* ordered In0.25Ga0.75Sb0.5As0.5 in P3m1, No. 156, +1.2% [1-100] uniaxial strain: r²SCAN average Poisson strain -0.286 %
* Ag3In in I4/mmm, No. 139, +1.6% [001] uniaxial strain: r²SCAN average Poisson strain -0.695 %
* Mn8Sn in I4/mmm, -1% uniaxial strain along [001]: r²SCAN average Poisson strain 0.376 %
* ordered CsSn0.5Ge0.5I3 in R3m, No. 160, +1% [11-20] uniaxial strain: GGA-PBEsol average Poisson strain -0.328 %
* YbNi2Ge2 in I4/mmm, No. 139, +3% [001] uniaxial strain: r²SCAN average Poisson strain -1.026 %
* Fe2Rh8Zn2SnPb3 in I4/mmm, No. 139, +1.6% [001] uniaxial strain: GGA-PBEsol average Poisson strain -0.651 %
* Co3Si in P63/mmc, +2% uniaxial strain along [0001]: r²SCAN average Poisson strain -0.431 %
* ordered Cd0.6Hg0.4S0.6Te0.4 in I-4m2, No. 119, +1.2% [001] uniaxial strain: HSE average Poisson strain -0.481 %